DFT results

formula	method	remark	upper limit of log10 k∞ (k∞ in s⁻¹) at 200 °C	upper limit of log10 k∞ (k∞ in s⁻¹) at 300 °C	upper limit of log10 k∞ (k∞ in s⁻¹) at 400 °C
the gas-phase reaction IrCp(CO)(PH3) → IrCp(CO) + PH3	a collision-limit estimate on PBE0-D3(BJ)	not checked against measurements; a ground state's spin is unsure	-8.7	-4.0	-0.7
gas-phase reaction SiF3(OtBu) → SiF3 + OtBu	a collision-limit estimate on ωB97M(2)//PBE0-D3(BJ)	not checked against measurements	-39.5	-29.2	-22.0
gas-phase reaction TeMeEt → TeMe + Et	a collision-limit estimate on r²SCAN-D4//PBE0-D3(BJ)	not checked against measurements; spin-orbit coupling is treated only roughly	-2.3	1.4	3.9
gas-phase reaction Ru(CO)4(NMe3) → Ru(CO)3(NMe3) + CO	a collision-limit estimate on PBE0-D3(BJ)	not checked against measurements	5.0	7.4	9.0
the gas-phase reaction AuMe3(NH3) → AuMe3 + NH3	a collision-limit estimate on PBE0-D3(BJ)	not checked against measurements	5.4	7.5	9.0
gas-phase reaction GeMe3(NH2) → GeMe3 + NH2	a collision-limit estimate on r²SCAN-D4//PBE0-D3(BJ)	not checked against measurements	-20.4	-13.7	-9.0
the gas-phase reaction SnH3Me → SnH2Me + H	a collision-limit estimate on ωB97M-V//PBE0-D3(BJ)	not checked against measurements	-17.9	-11.8	-7.5
gas-phase reaction In(NEtMe)3 → In(NEtMe)2 + NEtMe	a collision-limit estimate on ωB97M-V//PBE0-D3(BJ)	not checked against measurements	-5.4	-0.9	2.3